First-principles data

formula & case & functional & remark & ¹⁷O quadrupolar coupling constant C_Q [MHz] \\
\hline
underdense amorphous InGaZnO4 of density 5.24 g/cm³ & O atom (bonded to 2 In, 1 Ga and 1 Zn; 3.89 Å from the defect) at interstitial H (charge -1; as H on metal; nearest metals Ga at 1.6 Å, In at 2.0 Å, Ga at 2.9 Å, Ga at 3.1 Å and Ga at 3.1 Å) & LAK on r²SCAN geometries & such values missed their lab check; a learned potential made the glass; usually not the lowest form at this charge & -1.64 \\